{"formula": "SrZn11", "sg": "I41/amd", "xc": "DFT (r2SCAN)", "a-axis resistivity at 300 K [μΩ·cm]": 15, "resistivity parallel to c at 300 K [μΩ·cm]": 18}
{"formula": "Pd3La3Ge", "sg": "Imm2", "xc": "DFT (r2SCAN)", "a-axis resistivity at 300 K [μΩ·cm]": 61, "300 K resistivity in the b direction [μΩ·cm]": 60, "resistivity parallel to c at 300 K [μΩ·cm]": 130}